Formula; Symmetry; Method; First-step mass gain due to Al uptake [%]
Pa3Al; Pm-3m; r2SCAN meta-GGA; 18.7
cubic La3BiO6; Ia-3, #206; r2SCAN meta-GGA; 3.7